Si(001)-(2×1):Cl surface, band of the antisymmetric Si-Cl stretch of Cl bonded to Si (2 modes per cell) at the reacting site after the step SiCl2(g) + Cl* → SiCl3* (at a surface Ge atom next to Ge), in-plane cell area of 2.4 nm²
functional: PBEsol
remark: the product may have lower forms
harmonic wavenumber (intensity-weighted mean): 581 cm-1